Calculated properties

We ran r²SCAN+rVV10 on As4 Ba3 Pt2 Zn2 in P-3m1 and found that its magnetization M is 0.00 μB per atom.